Calculated properties

compound & system & method & remark & result \\
\hline
gaseous V(SH) & name: (sulfanyl)vanadium & ωB97X-D3(BJ) & - & zero-point energy 0.224 eV \\
O-site vacancy in 2:1 Ga:Zn amorphous oxide (cation atomic ratio) & N = 168 atoms, sample 5, EF − E_CBM = 0, with respect to ½O2 & HISS & a learned potential made the glass; not checked against measurements & formation energy at the most stable site in charge state +2 4.26 eV \\
gas-phase reaction ReBr6 → ReBr5 + Br & - & a collision-limit estimate on CCSD(T)//PBE0-D3(BJ) & not checked against measurements; spin-orbit coupling is treated only roughly; the program warned about an electronic state & log10 k∞ (s⁻¹), upper bound, 200 °C 11.9; log10 k∞ (s⁻¹), upper bound, 300 °C 12.8 \\
clean (111) surface of rhodium & surface Rh atom (bonded to 9 Rh, and to C and Mg of the adsorbate; 0.2 Å above the adsorbate-free surface's top heavy atom) beside intact adsorbed MgCp2, adsorbed at an areal density of 1.01/nm² & PBEsol ΔSCF on r²SCAN+rVV10 geometries & its lab check passed, but had no case like this; partly dissociated, with a bond stretched by over 18%; at best metastable, as a reacted form is lower & binding energy of the Rh 3d5/2 photoemission line (zero at the Fermi level, calibrated using one measured line) 306.91 eV; Rh 3d5/2 binding energy shift relative to the substrate peak -0.31 eV \\